formula & space group & case & theory & calculated band gap [eV] & experiment \\
\hline
rhombohedral diarsenic tritelluride & - & atomically thin sheet, 3 layers & PBEsol+D3 & 0.3 & bulk As2Te3 (amorphous): optical gap 0.87 eV \\
(100)-oriented orthorhombic Ga$_{2}$AlN$_{2}$P surface & Imm2 & 6.8 Å film & HISS & 3.3 & - \\